Simulation summary

Within r2SCAN+rVV10, PbSn2GeTe4 (space group Cm) is found to have a ΔHf of -0.26 eV/atom.
Within r2SCAN+U, triclinic Y3Cu8MgO16 (space group P1) is found to have a ΔHf of -1.75 eV/atom.
Experiment gives Al2O3 (α, R-3c) a formation enthalpy of -1669.8 kJ/mol (298 K). Within r2SCAN meta-GGA, Al2O3 (space group C2/m) is found to have a ΔHf of -3.23 eV/atom.
In experiments on WC (P-6m2), the formation enthalpy is -9.1 kcal/mol, or -0.197 eV/atom (hexagonal). Within DFT (PBEsol), alpha-WC is found to have a ΔHf of -0.24 eV/atom.
monoclinic SnSbSe3 (space group P21/m) was studied in r2SCAN+rVV10, where its ΔHf equals -0.33 eV/atom.
hexagonal Ba3GeO (space group P63/m) was studied in HSEsol, where its ΔHf equals -1.41 eV/atom.
rhombohedral Li17Mg5Pd7Ge7Te4 (space group R3m) was studied in r2SCAN+rVV10, where its ΔHf equals -0.70 eV/atom.
Within r2SCAN+rVV10, tetragonal scheelite BiVO4 (space group I41/a) is found to have a ΔHf of -2.18 eV/atom.
Within r2SCAN meta-GGA, orthorhombic ZnSi4C3N2 (space group Cmc21) is found to have a ΔHf of -0.53 eV/atom.
Zr3B3N (space group R3m) was studied in r2SCAN meta-GGA, where its ΔHf equals -1.23 eV/atom.
cubic ScZrPd6 (space group Fm-3m) was studied in r2SCAN meta-GGA, where its ΔHf equals -0.88 eV/atom.
In experiments on NbN (phase not stated), the formation enthalpy is -59 kcal/mol (298 K). δ-NbN was studied in r2SCAN meta-GGA, where its ΔHf equals -1.11 eV/atom.
Within r2SCAN meta-GGA, hexagonal Y2Re3In (space group P63/mmc) is found to have a ΔHf of -0.19 eV/atom.
Within HSEsol, KLiSn2Te3 (space group P63mc) is found to have a ΔHf of -0.64 eV/atom.
Within HSE06 hybrid DFT, orthorhombic Cs2RbKHf2Mo2N8 (space group Pca21) is found to have a ΔHf of -0.76 eV/atom.
Zn8Se7S (space group F-43m) was studied in HSE06 hybrid DFT, where its ΔHf equals -0.88 eV/atom.